Computed values

[optB88-vdW] orthorhombic ordered W0.5Mo0.5Se2 in Pmmn, sheet, thickness 1 layer: conduction band minimum below the vacuum level = 3.8 eV
[DFT (PBEsol)] CsCl-type cesium iodide(110) slab in Pm-3m, 15.9 Å thick film: conduction band minimum below the vacuum level = 1.5 eV; vs measured: CsI (Pm-3m): electron affinity 0.1 eV